Formula	Space group	System	Method	Energy relative to the unstrained cell [meV/atom]	Mean in-plane stress, positive in tension [GPa]
Li2PtF6	P42/mnm	+3% biaxial strain in the (001) plane, other dimensions held	PET-OMAD-S (machine-learned potential)	6.453	2.919
Hf4ZrCN4	R3m	(0001) biaxial strain, ε∥ = +2%, ε⊥ = 0	PET-MAD-S 1.6 (machine-learned potential)	14.64	9.469